Calculated properties

According to PBEsol, S impurity at the Σ7 (21-30)[0001] symmetric tilt grain boundary in hexagonal close-packed Ru (one impurity atom per 0.61 nm²) (remark: only its sign in r2SCAN was checked against measurements; the host has moments that may be an artifact) has a free-surface minus interface segregation energy per solute atom (Rice-Wang, negative = embrittling), with the most stable site on either fracture surface of -2.67 eV.

At the r2SCAN level, O at the Σ17 (530)[001] symmetric tilt grain boundary in bcc Mo (one solute atom per 0.87 nm²) (remark: only its sign was checked against measurements) shows a free-surface minus interface segregation energy per solute atom (Rice-Wang, negative = embrittling), with the most stable site on either fracture surface of -2.32 eV and a change in ideal work of separation per area, solute in its most stable free-surface site on either side of -0.43 J m-2.

At the r2SCAN level, B at the Σ5 symmetric tilt grain boundary on the (210) plane with [001] tilt axis in fcc Cu (one impurity atom per 0.86 nm²) (remark: only its sign was checked against measurements) shows a free-surface minus interface segregation energy per solute atom (Rice-Wang, negative = embrittling), with the most stable site on either fracture surface of 0.51 eV and a change in ideal work of separation per area, solute in its most stable free-surface site on either side of 0.10 J m-2.